Simulation summary

r²SCAN run on VNi4Cu3 (I4/mmm, no. 139) finished: distance between the nearest nickel and copper atoms = 2.45 Å, distance between the nearest vanadium and nickel atoms = 2.45 Å
r²SCAN run on TaNb2Sn (P4/mmm, no. 123) finished: unscreened Drude plasma energy = 3.90 eV, lowest of the three principal unscreened plasma energies = 3.31 eV, ħω of the lowest plasmon = 19.53 eV, percentage of solar radiation absorbed by an opaque slab = 42 %, daylight transmission at 10 nm thickness = 18 %, energy width ΔE of the hyperbolic window = 0.00 eV
r²SCAN run on Sr2PdCu3Ge4 (P-4m2, no. 115) finished: E_form = -0.44 eV/atom
r2SCAN+U run on SrV4O10 (P-1, no. 2) finished: spin splitting between the valence band edges = 1.89 eV, energy of the other spin channel's band edge above the conduction band minimum = 0.18 eV
r2SCAN+rVV10 run on BaCaPb2Cl8 (Pmmm, no. 47) finished: calculated minimum vertical gap between the valence and conduction bands = 3.66 eV, calculated band gap including spin-orbit coupling = 3.18 eV
r²SCAN run on Zr5Ru6Sn (Immm) finished: CIE L* = 76, color coordinate a* = 1, b* (CIELAB color) = -1, CIE 1976 a,b chroma = 2
r²SCAN run on La5Cu2Bi (I4/mcm, no. 140) finished: modulus of the bismuth nuclear quadrupole coupling e²Qq/h = 214 MHz, highest nuclear quadrupole resonance frequency of bismuth = 35.7 MHz
r²SCAN run on AgAu4 (C2/m, no. 12) finished: N(E_F) with SOC = 0.26 per eV per atom